{"compound": "Nb2VAu2", "space_group": "I4/mmm, tetragonal", "system": "Nb_V (q = 0) center, cell size N_atoms = 25", "method": "HSE06", "density of states within about 0.4 eV of the Fermi energy [states/eV per atom]": 0.530}